DFT results

We ran HSE on La8Sc7VO24 (P-1) and found that its volume is 13.1 Å³/atom.
When La3YTi4O14 (R-3m) is calculated with GW (G0W0 from r2SCAN), the calculated VBM–CBM gap is 4.74 eV.
We ran r²SCAN on CoCrHf (Amm2) and found that its incompressibility is 111 GPa.
When a neutral oxygen vacancy (VO) in FeMnO₆Ti₂ (P1) (O-rich chemical potentials) is calculated with r²SCAN, the energy of formation is 5.56 eV.